Calculated properties

B$_{14}$CaMg (010) (Imma) (terminated by a half layer of CaMg over B) was studied in r2SCAN, where its outer atoms move out from slab middle (Ca) equals -0.12 Å and its outer atoms move out from slab middle (Mg) equals 0.27 Å.

The point defect $\mathrm{In_{Mg}}$ in InMg$_{2}$N$_{4}$P (Pmn2$_{1}$) was studied in DD-RSH-CAM, where its transition level above valence band (+1/0) equals 3.86 eV and its transition level below conduction band (+1/0) equals 0.05 eV.

F$_{4}$KPr (001) (Pnma) (terminated by K over F, from the bulk band edges) was studied in r2SCAN (remark: 4f levels left out), where its electron affinity equals -0.96 eV.

Within r2SCAN, a dilute Al impurity in NTa$_{2}$ (P$\bar{3}$1m) (remark: it replaces Ta) is found to have a heat of solution at saturation of 1.74 eV and a change of volume of -2.0 Å³ per solute atom.

The (001) surface of LuRu3O9 (P21/m) (ending in half a plane of Ru over O) was studied in r2SCAN, where its outer atoms move out from slab middle (Ru) equals -1.11 Å.

ABW-type LiZnPO$_{4}$·H$_{2}$O (110) (terminated by H over O, a half layer of Li$_{2}$H$_{4}$, O, O, H and ZnPO$_{2}$, from the bulk band edges) was studied in r2SCAN, where its electron affinity equals 2.15 eV.

Within r2SCAN, the (001) surface of KPO2F2 (Pnma) (ending in 2 F over K) is found to have a surface energy of 0.13 J/m2.

The (001) surface of Ba2TeF2 (I4/mmm) (ending in half a plane of Te over Ba, from the bulk band edges) was studied in r²SCAN+rVV10, where its ionization potential equals 5.96 eV.

The point defect $\mathrm{La_{W}}$ in 2H-Se$_{2}$W (P6$_{3}$/mmc) (in the growth that favours it most) was studied in r²SCAN+rVV10 with HSE06 band edges (remark: further charges may be stable), where its formation energy with Fermi level at valence band top (charge 0) equals 5.21 eV, its formation energy with Fermi level at valence band top (charge -1) equals 5.64 eV and its formation energy with Fermi level at valence band top (charge -2) equals 6.47 eV.

Within r2SCAN, a neutral Ni vacancy in CaNi2As2 (I4/mmm) (Ni-rich) is found to have a formation energy of 0.27 eV.

Within r²SCAN with HSE06 band edges, the point defect $\mathrm{C_{O}}$ in calcite-type BInO$_{3}$ (R$\bar{3}$c) (in the growth that favours it most) (remark: further charges may be stable) is found to have a formation energy with Fermi level in mid gap of 4.13 eV.

Within r2SCAN, Ba$_{2}$O$_{3}$Zn (010) (C2/c) (terminated by a half layer of Zn$_{4}$O$_{2}$ over Ba$_{2}$O$_{3}$) is found to have an outer atoms move out from slab middle (Zn) of -0.35 Å and an outer atoms move out from slab middle (O) of 0.13 Å.

Within r²SCAN with HSE06 band edges, Ge vacancy in CuGePS (R3m) (in the growth that favours it most) is found to have a formation energy with Fermi level in mid gap of 1.96 eV.

Within HSE06, ordered CuAlSe$_{0.5}$S$_{1.5}$ (20$\bar{1}$) (C2) (terminated by S over Al, from the bulk band edges) is found to have an electron affinity of 3.49 eV.

NaNbS$_{2}$ (10$\bar{1}$4) (P6$_{3}$/mmc) (terminated by S over S, from the bulk band edges) was studied in HSE06, where its ionization potential equals 3.55 eV.

The point defect $\mathrm{H_{i}}$ in MgP$_{2}$ (P4$_{3}$2$_{1}$2) was studied in HSE06, where its transition level above valence band (+1/-1) equals 1.32 eV and its transition level below conduction band (+1/-1) equals 0.84 eV.